Computed values

C54 Al2Ru (+1% biaxial strain in the (100) plane) was studied in MACE-MPA-0 (machine-learned potential), where its strain energy per atom equals 3.162 meV atom⁻¹ and its mean in-plane stress (negative in compression) equals 3.583 GPa.
trigonal GeSi10C (space group P3m1, no. 156) (-3% biaxial strain in the (0001) plane, other dimensions held) was studied in LAK, where its strain energy per atom equals 28.06 meV atom⁻¹ and its mean in-plane stress (negative in compression) equals -8.332 GPa.
Within PET-MAD-S 1.6 (machine-learned potential), hexagonal Mg3N2 (trimagnesium dinitride) (space group P6_3/mmc, no. 194) (+3% biaxial strain in the (0001) plane, other dimensions held) is found to have a strain energy per atom of 20.07 meV atom⁻¹ and a mean in-plane stress (negative in compression) of 7.936 GPa.
tetragonal Ga3AgAs2Se2 (space group P-4m2, no. 115) (+2.4% biaxial strain in the (110) plane) was studied in r2SCAN, where its strain energy per atom equals 7.182 meV atom⁻¹ and its mean in-plane stress (negative in compression) equals 1.955 GPa.